DFT results

Cs$_3$Re$_2$NCl$_{10}$ (#139)
functional: r2SCAN+rVV10
electrons per atom (filled shells, Cs 5p): 6.0
band centre from the valence band top (filled shells, Cs 5p): -6.70 eV
electrons per atom (filled shells, Re 5d): 4.8
band centre from the valence band top (filled shells, Re 5d): -3.48 eV
electrons per atom (filled shells, N 2p): 3.6
band centre from the valence band top (filled shells, N 2p): -4.51 eV

BaCu$_3$Te$_3$ (#176)
functional: r2SCAN+rVV10
electrons per atom (filled shells, Ba 5p): 6.0
band centre from the Fermi level (filled shells, Ba 5p): -13.32 eV
electrons per atom (filled shells, Cu 3d): 9.8
band centre from the Fermi level (filled shells, Cu 3d): -2.54 eV
electrons per atom (filled shells, Te 5s): 1.8
band centre from the Fermi level (filled shells, Te 5s): -11.26 eV